{"compound": "a-SiO₂ with 4.1 OH/nm²", "system": "reaction O-H* + (O)2Al(OiPr)* → (O)3Al* + iPrOH (later ligand exchange; following O-H* + AlMe2(OiPr) → O-AlMe(OiPr)* + CH4 and then O-H* + O-AlMe(OiPr)* → (O)2Al(OiPr)* + CH4; the grafted Al is bonded to two O, one OH and one Si of the surface), 1.45 nm² cell", "method": "RPBE//r2SCAN+rVV10", "remark": "r2SCAN+rVV10 missed its lab check on barriers; one patch of a glass that a learned potential made", "Ea [eV]": 0.47, "barrier for the back reaction of the adsorbed products [eV]": 0.31, "overall reaction barrier, maximum energy rise from any state to a subsequent state, including product desorption [eV]": 1.67}
{"compound": "Si(100)-(2×1), with one NH2 and one H on each dimer, and every NH2 on the same side of the row", "system": "reaction N-H* + Si2Cl6 → N-Si(SiCl3)Cl2* + HCl (first ligand exchange; SiCl3 = trichlorosilyl), 1.18 nm² cell", "method": "rev-vdW-DF2//r2SCAN+rVV10", "remark": "r2SCAN+rVV10 missed its lab check on barriers", "E(TS) − E(adsorbed reactants) [eV]": 0.20, "energy of the transition state with respect to the infinitely separated reactants [eV]": -0.53, "transition-state energy relative to the adsorbed products [eV]": 0.57, "effective barrier with desorption included (largest climb from any state to a later one along the reaction path) [eV]": 0.83}